crystal  space group  functional  bulk elastic modulus [GPa]
magnesium yttrium arsenide (Mg2YAs2)  P-3m1, no. 164  HSE06  70
magnesium cobalt platinum antimonide (Mg4Co3PtSb4)  P-43m, no. 215  PET-OMat-S (machine-learned potential)  87